Simulation summary

Crystal; System; Functional; Remark; Result
an O vacancy near the interface of amorphous SiO2 on amorphous InGaZnO4 (model 2); 1.8 Å into the amorphous SiO2 from interface 1, total charge 0, reaction: Si-Si + HF → Si-F + H-Si; RPBE; "one path at one site in one model; may include a change elsewhere in the stack; the reactants have a lower arrangement; not checked against measurements"; "forward barrier 1.11 eV; reaction energy (final less initial state) -1.91 eV"
a regular In-O bond near the interface of amorphous Al2O3 on bixbyite In2O3(001); 0.6 Å into the bixbyite In2O3 from interface 2, total charge 0, reaction: In-O + H2O → In-OH + H-O; DFT (r2SCAN); "one path at one site in one model; the reactants have a lower arrangement; not checked against measurements"; "forward barrier 0.65 eV; reaction energy (final less initial state) 0.38 eV"
threefold-coordinated Si atom (two Si neighbors, one O neighbor, one dangling bond) near the substrate interface in Si(001)/SiO2/HfO2 model 2; 0.5 Å into the Si from interface 4, the lower (001) face of Si against SiO2, total charge 0, reaction: Si• + H2 → Si-H + H; RPBE; "one path at one site in one model; the released atom ends up bonded, not free; the same calculation in HSE06 missed its lab check"; "forward barrier 0.96 eV; reverse barrier 0.91 eV; reaction energy (final less initial state) 0.05 eV"
near-interface Si dangling bond with three O neighbours in SiO2/Si(001) (model 4); 3.8 Å into the amorphous SiO2 from interface 1, total charge 0, reaction: Si• + H2 → Si-H + H; hybrid DFT (HSE06); "one path at one site in one model; this method missed its lab check"; "forward barrier 0.41 eV; reverse barrier 0.16 eV; reaction energy (final less initial state) 0.24 eV"
O vacancy near the interface of SiO2 on polar 4H-SiC surfaces; 0.4 Å into the amorphous SiO2 from interface 2, the C face, (000-1), of 4H-SiC against SiO2, total charge 0, reaction: Si-C + H2O → Si-OH + H-C; DFT (r2SCAN); "one path at one site in one model; not checked against measurements"; "forward barrier 0.22 eV; reverse barrier 3.13 eV; reaction energy (final less initial state) -2.92 eV"
normal Si-Si bond near the interface between Si(001) and Si4O5N2; 1.0 Å into the Si from interface 1, total charge 0, reaction: Si-Si + NH3 → Si-NH2 + H-Si; HISS; "one path at one site in one model; not checked against measurements"; "forward barrier 2.58 eV; reverse barrier 1.88 eV; reaction energy (final less initial state) 0.70 eV"
(Si2Ga)≡N• dangling bond near the Si3N4/polar GaN interfaces; 1.1 Å into the amorphous Si3N4 from interface 1, the Ga face, (0001), of GaN against Si3N4, total charge 0, reaction: N-H + H′2 → N-H′ + HH′; DFT (r2SCAN); "one path at one site in one model; not checked against measurements"; "forward barrier 2.96 eV; reverse barrier 2.96 eV; reaction energy (final less initial state) 0.00 eV"
an O vacancy near the interface of amorphous HfO2 on amorphous InGaZn4O7; 2.0 Å into the amorphous InGaZn4O7 from interface 2, total charge +2, reaction: H in the O vacancy + H on a nearby anion → the vacancy + H2; HISS; "one path at one site in one model; the H2 is bound to the site; not checked against measurements"; "forward barrier 1.84 eV; reverse barrier 0.77 eV; reaction energy (final less initial state) 1.07 eV"
O vacancy near the interface of SiO2 on Si0.75Ge0.25(001) at the in-plane lattice constant of Si; 2.0 Å into the amorphous SiO2 from interface 1, total charge 0, reaction: Si-Si + H2 → Si-H + H-Si; HISS; "one path at one site in one model; may include a change elsewhere in the stack; the reactants have a lower arrangement; not checked against measurements"; "forward barrier 1.91 eV; reaction energy (final less initial state) -0.87 eV"
N dangling bond (backed by two Si) near the interface of Si3N4 on the polar faces of Al0.25Ga0.75N; 5.2 Å into the amorphous Si3N4 from interface 1, the metal face, (0001), of Al0.25Ga0.75N against Si3N4, total charge 0, reaction: N• + H2 → N-H + H; DFT (r2SCAN); "one path at one site in one model; not checked against measurements"; "forward barrier 0.64 eV; reverse barrier 0.71 eV; reaction energy (final less initial state) -0.07 eV"
near-interface trivalent silicon (two Si back bonds, one O back bond), HfO2 on Si(001); 0.4 Å into the Si from interface 1, the upper (001) face of Si against HfO2, total charge 0, reaction: Si• + H2O → Si-OH + H; DFT (r2SCAN); "one path at one site in one model; the released atom ends up bonded, not free; not checked against measurements"; "forward barrier 1.32 eV; reverse barrier 1.65 eV; reaction energy (final less initial state) -0.33 eV"
V_O defect in the interface region of a-Al2O3 on a-InGaZn4O7; 1.4 Å into the amorphous InGaZn4O7 from interface 2, total charge +1, reaction: H in the O vacancy → the vacancy + H on a nearby anion; HISS; "one path at one site in one model; not checked against measurements"; forward barrier 2.01 eV